compound & space group & case & theory & remark & result \\
\hline
Ti$_{3}$TaAl$_{4}$ & P4/mmm & point defect Ga$_{Al}$ (next to 4 Al and 8 Ti), substituted fraction x = 1/16 & r2SCAN-L & doubtful: it includes the strain energy of another functional's geometry & energy of substitution -0.04 eV \\
Cd$_{3}$Hg$_{2}$S$_{2}$Te$_{3}$ & R3m & (11-20) face, 4.4-Å-thick slab & HISS & - & IP 6.12 eV \\
DyAl3B4O12 & R32 & neutral O vacancy (site 1 of 3), 40-atom cell, from the pure elements & MACE-MPA-0 (machine-learned potential) & - & defect formation enthalpy ΔH$_{f}$ 6.75 eV \\
Sc$_{2}$HfCu & P4/mmm & (110) face, 8.9-Å-thick slab & WC & - & DOS near E$_{F}$ (about ±0.2 eV) 1.188 states/eV per atom \\